Simulation summary

rhombohedral PbSn₄Te₅ (101̄10) surface in R3̄m, No. 166 by r2SCAN+rVV10 -> ionization energy (IE) calculated with a semilocal XC functional 3.99 eV, EA (semi-local DFT) 3.77 eV
orthorhombic Tl₂SnO₃ (101) surface in Pnma, No. 62 by HSE06, as a correction to r2SCAN -> HSE06 depth of the valence band maximum below the vacuum level 4.74 eV, HSE06 electron affinity 2.90 eV
orthorhombic MnPt₅ in Cmmm, No. 65 by DFT (r2SCAN) (remark: the magnetic order is undecided) -> magnetic moment per atom 0.0 μ_B/atom
Hf4NbN5 in I4/m by DFT (r2SCAN) -> crystal density 12.74 g/cm³, decomposition energy (negative if stable) 47 meV/atom, crystal binding energy relative to isolated atoms 7.38 eV/atom, total density of states (TDOS) at EF 0.23 per eV per atom